First-principles data

PdNiGe2 (Pmn21), (100) surface, 7.1 Å film
functional: DFT (PBE)
surface energy: 1.18 J/m²